DFT results

## Y₂Bi₂Se₃Te₃ in No. 8
MACE-MPA-0+D3(BJ) (machine-learned potential) results
lowest optical phonon at the zone centre (negative if imaginary): 36.12 cm⁻¹

## CrFeCoZn in F-43m
PBEsol results
lowest optical phonon at the zone centre (negative if imaginary): 185.2 cm⁻¹

## AlNbO4 in Pnc2
MACE-MPA-0+D3(BJ) (machine-learned potential) results
lowest optical phonon at the zone centre (negative if imaginary): 132.2 cm⁻¹

## Ga₄AlSb₅ in No. 44
PET-MAD-S 1.6 (machine-learned potential) results
lowest optical phonon at the zone centre (negative if imaginary): 46.75 cm⁻¹

## CoPtAuCu in No. 25
EAM (force field) results
lowest optical phonon at the zone centre (negative if imaginary): 69.88 cm⁻¹

## LiAgCo2O4 in C2/m
PBEsol results
remark: doubtful
lowest optical phonon at the zone centre (negative if imaginary): -104.6 cm⁻¹

## Cu₂WS₂Se₂ in No. 3
PET-OMat-S+D3(BJ) (machine-learned potential) results
lowest optical phonon at the zone centre (negative if imaginary): 78.47 cm⁻¹

## FeCo2Ni in P4/mmm
MEAM (force field) results
lowest optical phonon at the zone centre (negative if imaginary): 130.0 cm⁻¹

## Cd₅HgSe₃Te₃ in No. 8
Stillinger-Weber (force field) results
lowest optical phonon at the zone centre (negative if imaginary): 57.26 cm⁻¹

## PbSi₂Ge₃ in No. 156
PET-OMat-S (machine-learned potential) results
lowest optical phonon at the zone centre (negative if imaginary): 36.40 cm⁻¹

## TaNbN in No. 129
PBEsol results
lowest optical phonon at the zone centre (negative if imaginary): 99.90 cm⁻¹

## CoNiSe4 in P2/m
PET-OMat-S (machine-learned potential) results
lowest optical phonon at the zone centre (negative if imaginary): 98.60 cm⁻¹